{"formula": "wurtzite AlN", "sg": "P63mc", "case": "Ge on Al's site next to a vacancy of N, charge -3, spin 1/2, about Cs symmetry, nucleus: Al with 3 N at 1.90 to 1.93 Å and 1 Ge at 2.34 Å, 2.34 Å from the atom with the most spin, mean of 2 alike", "xc": "HSE06", "remark": "the isotropic part lacks core polarization", "aluminum-27 A-tensor principal value closest to zero [MHz]": 91.1, "aluminum-27 A-tensor principal value ranked second by magnitude [MHz]": 93.3, "largest-magnitude principal component of A(²⁷Al) [MHz]": 121}
{"formula": "α-Al₂O₃", "case": "defect pair of carbon on the oxygen site and fluorine on the oxygen site, charge 0, spin 1/2, about C1 symmetry, nucleus: Al with 5 O at 1.88 to 2.06 Å and 1 C at 1.90 Å, 1.9 Å from the atom with the most spin", "xc": "HSE06", "remark": "the isotropic part lacks core polarization", "aluminum-27 A-tensor principal value closest to zero [MHz]": 1.58, "aluminum-27 A-tensor principal value ranked second by magnitude [MHz]": 2.50, "largest-magnitude principal component of A(²⁷Al) [MHz]": 16.1}